Computed values

* cuprite Cu$_2$O, complex formed by a H interstitial defect and O-site N (H$_\text{i}$–N$_\text{O}$), charge 0, Cs symmetry, local vibrational mode: the highest of 5, mainly a stretch of N-H: r²SCAN (remark: the structure may be metastable in r2SCAN; the neighbours' giving way would lower it by roughly 2%) anharmonic fundamental wavenumber (along this mode alone) 2734 cm-1, anharmonic first-overtone wavenumber 5193 cm-1, anharmonic fundamental wavenumber (with D in place of H) 2048 cm-1, anharmonic H/D wavenumber ratio 1.335, anharmonic change of the wavenumber (from the harmonic one) -8.3 %
* InP, complex formed by a H interstitial defect and In-site Si (H$_\text{i}$–Si$_\text{In}$), charge 0, C3v symmetry, local vibrational mode: the highest of 7, mainly a stretch of Si-H: r²SCAN (remark: the neighbours' giving way would lower it by roughly 2%) anharmonic fundamental wavenumber (along this mode alone) 1828 cm-1, anharmonic first-overtone wavenumber 3571 cm-1, anharmonic fundamental wavenumber (with D in place of H) 1329 cm-1, anharmonic H/D wavenumber ratio 1.376, anharmonic change of the wavenumber (from the harmonic one) -4.5 %